rev-vdW-DF2 run on Mo(OH) adsorbed on Si-terminated t-MoSi2(112) finished: minimum adsorbate–surface Mo–Si distance = 2.50 angstrom, nearest-neighbor distance from adsorbate Mo to surface Mo = 3.24 angstrom, Mo–O bond length in the adsorbate = 1.89 angstrom, O–H bond length in the adsorbate = 0.97 angstrom
rev-vdW-DF2 run on MoO2Cl2 adsorbed on the (110) facet of Mo5Si3 with Si as the terminating layer finished: minimum adsorbate–surface Mo–Si distance = 2.49 angstrom, nearest-neighbor distance from adsorbate Mo to surface Mo = 2.91 angstrom, minimum adsorbate–surface Cl–Mo distance = 2.52 angstrom, minimum adsorbate–surface O–Si distance = 1.66 angstrom, Mo–Cl bond length in the adsorbate = 2.56 angstrom, Mo–O bond length in the adsorbate = 1.99 angstrom